First-principles data

Q: What does PET-OMat-S (machine-learned potential) give for V2Zr2Se7Te (Pm) (remark: doubtful: it includes the strain energy of another functional's geometry)?
A: The ΔH<sub>f</sub> is -0.9 eV/atom.

Task: estimate the MACE-MPA-0 (machine-learned potential) result for RhSn<sub>2</sub> (Fm-3m).
Answer: ΔH<sub>f</sub> -0.4 eV/atom

Q: What does MACE-MPA-0 (machine-learned potential) give for Ti<sub>2</sub>Nb<sub>2</sub>Ge<sub>3</sub> (R-3m) (remark: doubtful: it relaxed to a cell whose proportions differ from the given one's by over 8%)?
A: The ΔH<sub>f</sub> is -0.2 eV/atom.

Q: What does BEEF-vdW give for Sc<sub>6</sub>PSb<sub>5</sub> (C2/m) (remark: doubtful: it includes the strain energy of another functional's geometry)?
A: The ΔH<sub>f</sub> is -1.0 eV/atom.

Q: What does BEEF-vdW give for TiMo2SiN2 (P4mm)?
A: The ΔH<sub>f</sub> is -0.2 eV/atom.

Task: estimate the mBEEF result for AgCu<sub>7</sub> (R-3m) (remark: doubtful: it includes the strain energy of another functional's geometry).
Answer: ΔH<sub>f</sub> 0.1 eV/atom

Q: What does HSE06 hybrid DFT give for Nb<sub>2</sub>PtAl<sub>3</sub> (P6<sub>3</sub>/mmc) (remark: doubtful: it includes the strain energy of another functional's geometry)?
A: The ΔH<sub>f</sub> is -0.8 eV/atom.

Task: estimate the PBEsol+D3(BJ) result for SrAg2 (P6/mmm).
Answer: ΔH<sub>f</sub> -0.2 eV/atom

Q: What does DFT-LDA give for MgLaAgSi<sub>2</sub> (I-4m2)?
A: The ΔH<sub>f</sub> is -0.5 eV/atom.

Task: estimate the r2SCAN+rVV10 result for AgSb<sub>2</sub>PSe<sub>2</sub> (I-4m2) (remark: doubtful: it includes the strain energy of another functional's geometry).
Answer: ΔH<sub>f</sub> 0.1 eV/atom

Task: estimate the DFT (PBEsol) result for Sc3Ag3VS8 (R-3m).
Answer: ΔH<sub>f</sub> -1.1 eV/atom

Task: estimate the SevenNet-0 (machine-learned potential) result for W<sub>2</sub>Ru<sub>7</sub>Ni (P3m1).
Answer: ΔH<sub>f</sub> 0.1 eV/atom

Task: estimate the rVV10 result for Mo<sub>2</sub>ReSnS<sub>8</sub> (Amm2).
Answer: ΔH<sub>f</sub> -0.5 eV/atom

Q: What does SCAN give for cubic CaVO<sub>3</sub> (Pm-3m) (remark: doubtful: it includes the strain energy of another functional's geometry)?
A: The ΔH<sub>f</sub> is -3.1 eV/atom.

Q: What does SCAN+rVV10 give for PN<sub>2</sub>Cl<sub>5</sub> (P1)?
A: The ΔH<sub>f</sub> is -0.6 eV/atom.

Task: estimate the HSE06 hybrid DFT result for La<sub>2</sub>FeIr<sub>4</sub>Sn<sub>3</sub> (P-4m2).
Answer: ΔH<sub>f</sub> -0.6 eV/atom

Q: What does DFT (PBEsol) give for Hg<sub>6</sub>Se<sub>4</sub>TeS (C222)?
A: The ΔH<sub>f</sub> is -0.2 eV/atom.

Task: estimate the MACE-MPA-0 (machine-learned potential) result for BePbHgSe<sub>3</sub> (Cm).
Answer: ΔH<sub>f</sub> -0.4 eV/atom

Q: What does PET-MAD-S 1.6 (machine-learned potential) give for Nb5Ir (C2/m)?
A: The ΔH<sub>f</sub> is -0.2 eV/atom.

Q: What does MACE-MPA-0 (machine-learned potential) give for KLaSiSe<sub>2</sub>S<sub>2</sub> (P2<sub>1</sub>)?
A: The ΔH<sub>f</sub> is -1.4 eV/atom.

Q: What does PET-OMat-S (machine-learned potential) give for Zr<sub>2</sub>FeAu (Pmc2<sub>1</sub>)?
A: The ΔH<sub>f</sub> is -0.3 eV/atom.

Task: estimate the MACE-MPA-0 (machine-learned potential) result for CdZr<sub>3</sub>S (Cmcm).
Answer: ΔH<sub>f</sub> -0.7 eV/atom

Task: estimate the DFT (PBEsol) result for Sn<sub>3</sub>Pb<sub>3</sub>Se<sub>5</sub>Te (P3m1).
Answer: ΔH<sub>f</sub> -0.5 eV/atom

Q: What does r2SCAN meta-GGA give for TiPdSi (P4/nmm)?
A: The ΔH<sub>f</sub> is -0.5 eV/atom.